Calculated properties

LAK on r2SCAN geometries predicts that an O atom (bonded to 1 Ga and 2 Zn; 3.30 Å from the defect) at an O vacancy (charge 0; the missing O was bonded to 4 Zn; nearest metals Zn at 1.3 Å, Zn at 1.7 Å, Zn at 1.8 Å, Zn at 2.9 Å and Zn at 3.5 Å) in amorphous Ga-Zn oxide (Ga:Zn = 1:5) (remark: such values missed their lab check; a learned potential made the glass) has a nuclear quadrupole coupling constant C_Q of ¹⁷O of 4.78 MHz.
r2SCAN molecular dynamics gives the recoil ejection of Cu from the surface of pristine Cu(110) (kick 50° from the outward normal at a random open azimuth to the Cu atom, which has 7 Cu-Cu bonds to the surface and is outermost, 0.72 nm² cell at 0 K, one trajectory after a recoil of 10.89 eV) (remark: may be off, as the trajectory didn't conserve energy well) a peak restoring force on Cu of 1.71 eV/Å, a height of the Cu atom above its initial position when the force peaks of 2.66 Å, a polar ejection angle θ as the Cu clears the surface of 77 °, an in-plane kinetic energy of Cu on leaving the surface of 6.20 eV, a slab KE as Cu clears the surface of 0.20 eV and a max. displacement in the slab as the Cu gets clear of 0.26 Å.
r²SCAN predicts that Cl_Ni at the Si-terminated NiSi₂(111)/Si-terminated 3C-SiC(111) coincidence interface (one solute atom per 1.13 nm², matched at 9:13 surface cells, rotated by 13.9°, SiC strained by 2.9% and 2.9%) (remark: not checked against measurements; an idealized interface, with no sites tried inside the SiC; the solute relaxes over 1 Å off that site) has a solute binding energy at the most stable site relative to a substitutional site in bulk NiSi₂, negative if bound of -2.71 eV.
HSE06 (partly with r2SCAN force constants) + T-matrix and Boltzmann transport gives vanadium on the C site in 3C-silicon carbide (space group F4̄3m, no. 216) (charge +1, 2 unpaired electrons, V relaxed off the site, like an interstitial beside a vacancy, no free-carrier scattering, 1e20 defects/cm³) (remark: the same calculation in r2SCAN missed its lab check on dopants that give free carriers; the defect's scattering is probably a little low; leaves out scattering by the defect's spin or reorientation) a mean defect scattering rate of 2 THz phonons of 1.8 ns⁻¹, a mean defect scattering rate of 3 THz phonons of 87 ns⁻¹, a mean defect scattering rate of 4 THz phonons of 120 ns⁻¹, a mean defect scattering rate of 6 THz phonons of 150 ns⁻¹, a mean defect scattering rate of 8 THz phonons of 230 ns⁻¹ and a mean defect scattering rate of 12 THz phonons of 170 ns⁻¹.
HSE06 on r2SCAN+rVV10 geometries gives an unsupported 6-cation-layer (010) slab cleaved from ferroelectric o-Hf₀.₅Zr₀.₅O₂ (Pca21) (polar axis c, Hf and Zr in alternate planes, with 2 HF taken up on each face per 27 Å² cell) (remark: not checked against measurements; the bare film is only metastable; sensitive to the arrangement of H) an IE shift vs. bare film (from bulk Ev, avg. of both faces) of 0.31 eV.
r2SCAN on r2SCAN+rVV10 geometries predicts that the reaction Si-O + HBr → Si-Br + H-O of one molecule with one Si-O bond in non-crystalline SiO₂ of normal mass density from a bond-switching simulation (mean over 3 typical bonds) (remark: the same calculation in r2SCAN+rVV10 missed its lab check on reaction energies; the glass is a bond-switching model; at some sites the attacked bond doesn't fully break) has an E(product) − E(empty glass) − E(free molecule) of 1.81 eV.
HSE06 (partly with r2SCAN force constants) + T-matrix and Boltzmann transport predicts that Ca on the In site (CaIn) in indium gallium zinc oxide (space group R3m, no. 160) (ordered model, charge -1, no free-carrier scattering, 1e20 defects/cm³, 300 K, relaxation-time approximation) (remark: the same calculation in r2SCAN missed its lab check on dopants that give free carriers; the defect's scattering is probably a little low; the real, disordered material conducts heat much less well) has a phonon MFP at 50% thermal conductivity accumulation of 150 nm.
LAK on r2SCAN geometries predicts that an In atom (with a share of the trapped electrons; neighbours O at 2.15, 2.17, 2.19 and 2.44 Å; H at 1.89 Å; nearest metal Ga at 2.66 Å; 1.74 Å from the defect) at an O vacancy holding one H (charge -1; as H on metal; the missing O was bonded to 1 In and 2 Ga; nearest metals Ga at 1.6 Å, In at 1.7 Å, Ga at 2.2 Å, Ga at 3.3 Å and In at 3.4 Å) in In-Ga-O in the amorphous phase (In:Ga at. ratio 1:5) (remark: such values missed their lab check, which had only other elements; a learned potential made the glass; metals trap two of the electrons, and in HSE06 such forms are almost never as stable as charge +1; includes a lasting rearrangement of the glass) has a quadrupole coupling constant C_Q of ¹¹⁵In of -128 MHz and an asymmetry parameter of the nuclear quadrupole interaction of 0.77.
LAK on r2SCAN geometries gives an In atom (bonded to 6 O; to 5 O without the defect; 3.18 Å from the defect) at interstitial H (charge -1; as H on metal; nearest metals In at 1.9 Å, In at 1.9 Å, In at 2.4 Å, In at 3.1 Å and In at 3.2 Å) in In-Ga-O in the amorphous phase (In:Ga at. ratio 3:1) (remark: such values missed their lab check, which had only other elements; a learned potential made the glass; usually not the lowest form at this charge) a quadrupole coupling constant C_Q of ¹¹⁵In of -263 MHz.
HSE06 on r2SCAN geometries gives the 96 O atoms in amorphous In-Ga-Zn-O (In:Ga:Zn = 5:1:3) (defect-free, quenched sample 6) (remark: such values missed their lab check; a learned potential made the glass) an all-site mean magnitude of C_Q (e²qQ/h) for ¹⁷O of 3.23 MHz, an average magnitude of C_Q(¹⁷O) for the 26 O atoms bonded to 3 metals of 4.77 MHz, an average magnitude of C_Q(¹⁷O) for the 67 O atoms bonded to 4 metals of 2.66 MHz and an average magnitude of C_Q(¹⁷O) for the 3 O atoms bonded to 5 metals of 2.63 MHz.
PBE0-D3(BJ)/SMD//B3LYP-D4 gives Si–H bond cleavage in SiF₃-H by NH₂O⁻ in aqueous solution (3 further explicit waters, etchant at 1 mol/L, associative path) (remark: this method missed its lab check) a ΔG of the reactant complex vs. separated reactants (25 °C) of 37.8 kJ mol⁻¹, a ΔG(INT1, adduct) at 25 °C relative to separated reactants of -65.6 kJ mol⁻¹, a Gibbs energy of the Si–O bond-forming transition state (TS2) at 25 °C measured from the reactants at infinite separation of -46.1 kJ mol⁻¹, a Gibbs free energy change from the separated reactants to the second intermediate, an adduct, at 25 °C of -44.7 kJ mol⁻¹, a relative Gibbs energy of the third transition state (hydrogen transfer, 25 °C, separated reactants = 0) of -45.7 kJ mol⁻¹ and a free energy of adduct intermediate IM3 with respect to the isolated reactants at 25 °C of -61.2 kJ mol⁻¹.
HSE06 predicts that Cr at a substitutional site (CrGe) in diamond-cubic germanium (at the measured lattice, charge 0, spin 1, about Td symmetry, nucleus: Ge with 4 Ge at 2.44 to 2.45 Å, 4.01 Å from the atom with the most spin, mean of 12 alike) (remark: may be spin-contaminated; the isotropic part lacks core polarization) has a principal HFCC A(⁷³Ge), smallest in magnitude of -1.53 MHz, an intermediate-magnitude principal value of the ⁷³Ge hyperfine tensor of -2.88 MHz and a largest-magnitude principal value of the ⁷³Ge hyperfine tensor of -3.05 MHz.